Computed values

polar o-Hf0.5Zr0.5O2 with 6.25% of the cations replaced by Si, epitaxial constraint: polar phase (001), biaxial strain -2%, orientation of lowest energy for this phase, 1 SQS, Hf15Zr15Si2O64 by r2SCAN+rVV10 → average Bader charge per Si atom 3.29 e, average Bader charge per Hf atom 2.72 e, average Bader charge per Zr atom 2.69 e, average Bader charge per O atom -1.37 e
NiAl (Pm-3m, no. 221), self-supporting film (orientation (111), thickness 1.07 nm), 13-atomic-layer slab, Al termination on both surfaces, ordered H overlayer adsorbed on the upper one at a coverage of 7.1 atoms/nm² by RPBE on rescaled r2SCAN geometries (remark: not checked against measurements) → E_ads per H atom (vs. ½ H2, negative = exothermic, ZPE excluded) -0.10 eV